First-principles data

| compound | case | functional | remark | result |
|---|---|---|---|---|
| process e⁻ + Nb(NH₂)₅ → Nb(NH₂)₄ + NH₂⁻ (dissociative attachment, gas phase) | - | B2GP-PLYP-D3(BJ)//ωB97X-D3(BJ) | not checked against measurements | thermochemical threshold energy at 0 K 2.19 eV |
| hydroxylated monoclinic ZrO₂(1̄11) surface (4.5 bridging OH/nm²) | C atom (bonded to 3 H and Si; one of 2 alike) of intact adsorbed SiMe2(NMe2)2, at a coverage of 0.75/nm² | r²SCAN ΔSCF on r²SCAN+rVV10 geometries | its lab check passed, but had no case like this; a bond of the surface opens | core-level C 1s binding energy (from the vacuum level of the adsorbate-free surface, calibrated to one measured line) 289.57 eV |